At the r²SCAN ΔSCF on r²SCAN+rVV10 geometries level, a C atom (in C12H15HfO; bonded to H, 2 C and Hf; one of 8 alike) of the adsorbed product of the step O-Hf(MeCp)2(OMe)* + H2O → O-Hf(MeCp)2(OH)* + MeOH (earlier: Hf(MeCp)2Me(OMe) binds at O-H and loses Me as CH4) on (101) face of alpha-cristobalite SiO2 carrying 4.9 hydroxyls per square nanometre as single silanols (θ = 0.61 nm⁻²) (remark: not checked against measurements; the product may have lower forms) shows a core-level C 1s binding-energy shift (relative to C bonded to H, 2 C and Hf in gaseous Hf(MeCp)2Me(OMe), 1.42, 1.42 and 2.50 Å from its heavy neighbours) of 0.47 eV, an initial-state part of the C 1s shift (relative to C bonded to H, 2 C and Hf in gaseous Hf(MeCp)2Me(OMe), 1.42, 1.42 and 2.50 Å from its heavy neighbours) of 0.98 eV and a final-state (screening) part of the C 1s shift (relative to C bonded to H, 2 C and Hf in gaseous Hf(MeCp)2Me(OMe), 1.42, 1.42 and 2.50 Å from its heavy neighbours) of -0.51 eV.